Formula & Theory & Remark & Result \\
\hline
the gas-phase protolysis Ti(NH2)Br3 + NH3 → Ti(NH2)2Br2 + HBr & transition-state theory with Eckart tunneling on CCSD(T)//ωB97X-D3(BJ) & the same calculation in ωB97M-V missed its lab check on rates; its basis overbinds saddles with such heavy atoms, so the barrier is probably too low & log10 rate constant (cm3 molecule-1 s-1, 100 °C, high-P limit) -22.6; log10 rate constant (cm3 molecule-1 s-1, 200 °C, high-P limit) -20.8; log10 rate constant (cm3 molecule-1 s-1, 300 °C, high-P limit) -19.5; log10 rate constant (cm3 molecule-1 s-1, 400 °C, high-P limit) -18.7 \\
the gas-phase protolysis Rh(NH2)2F4 + NH3 → Rh(NH2)3F3 + HF & transition-state theory with Eckart tunneling on r²SCAN-D4//ωB97X-D3(BJ) & the same calculation in ωB97M-V missed its lab check on rates; needs a change of spin, so may be far slower & decadic logarithm of the limiting high-pressure rate constant k$_∞$ in cm³ molecule⁻¹ s⁻¹ at 100 °C on the quartet potential energy surface -19.5; decadic logarithm of the limiting high-pressure rate constant k$_∞$ in cm³ molecule⁻¹ s⁻¹ at 200 °C on the quartet potential energy surface -18.0; decadic logarithm of the limiting high-pressure rate constant k$_∞$ in cm³ molecule⁻¹ s⁻¹ at 300 °C on the quartet potential energy surface -17.0; decadic logarithm of the limiting high-pressure rate constant k$_∞$ in cm³ molecule⁻¹ s⁻¹ at 400 °C on the quartet potential energy surface -16.2 \\